Simulation summary

formula  system  functional  remark  adsorption energy (negative if bound) [eV]
ZnMe2 adsorbed on hydroxylated monoclinic ZrO2(-111), with 4.5 bridging OH per nm²  0.75 intact molecules per nm²  ωB97M-V//r²SCAN+rVV10  not checked against measurements; a bond of the surface opens  -1.35